{"formula": "4L GaS (AbbA/BccB/CbbC/BaaB)", "case": "sites labeled bottom to top, uppercase for anions and lowercase for cations", "xc": "r2SCAN+rVV10", "unit-cell parameter frozen at the single-layer value [Å]": 3.576}